First-principles data

According to r2SCAN+rVV10//rev-vdW-DF2, SiC/NbSi2(10-12) (Si-terminated) (remark: the same calculation in rev-vdW-DF2 missed its lab check) has a formation energy referenced to gas-phase CH4, SiH4 and H2 of 0.77 eV.
At the r2SCAN+rVV10//rev-vdW-DF2 level, C2 on Ru(0001) with 11.8 preadsorbed F atoms per nm² (1.02 nm² cell) (remark: the same calculation in rev-vdW-DF2 missed its lab check on clean surfaces; the layer rearranges into a higher form than its reference, and a lower one may exist) shows an energy of formation from CH4(g) and H2(g) of 5.38 eV and a change in adsorbate binding energy from the clean surface (positive = weakened, negative = strengthened) of 2.25 eV.
At the rev-vdW-DF2 level, CH3CHCH3 on the silicon-terminated (021) surface of C49-phase TiSi2 (lattice parameters a < c < b) (remark: this method missed its lab check) shows an energy of formation from CH4(g) and H2(g) of 1.09 eV.
According to r2SCAN meta-GGA, interstitial fluorine in amorphous indium gallium zinc oxide (In:Ga:Zn = 4:2:3) (at a site where it rests at charge -1 as a fluoride ion, with F bonded to Zn at 2.14 Å, In at 2.26 Å, In at 2.30 Å, Fermi level at the conduction band minimum, against ½F2) (remark: a learned potential made the glass; not checked against measurements; one site in one model) has a defect formation energy, q = -1 of -3.43 eV.
At the r2SCAN meta-GGA level, the Cl_O defect in a-In-Zn-O (In/Zn = 5/1) (at an O site originally bonded to Zn at 1.93 Å, In at 2.10 Å, In at 2.14 Å, Fermi level at the conduction band minimum, against ½Cl2 and ½O2) (remark: a learned potential made the glass; not checked against measurements; one site in one model) shows a defect formation energy, q = +1 of 0.25 eV.
According to r2SCAN+rVV10//rev-vdW-DF2, MoF2 adsorbed on Mo(110) (remark: the same calculation in rev-vdW-DF2 missed its lab check) has a formation energy, ΔE_form, using solid Mo, HF gas and H2 gas as references of -2.14 eV.
According to HISS, an O vacancy near the interface of Si4O5N2 on Si(001) (2.7 Å into the amorphous Si4O5N2 from interface 2, at a site bonded to 2 Si, Fermi level at the VBM of Si, against O2 molecules) (remark: one site in one model; not checked against measurements) has a formation energy (q = +1) of 6.64 eV and a formation energy (q = 0) of 6.37 eV.
According to RPBE//rev-vdW-DF2, CH3NHCH on the (111) surface of iridium (remark: the same calculation in rev-vdW-DF2 missed its lab check) has a formation energy referenced to gas-phase CH4, NH3 and H2 of 2.19 eV.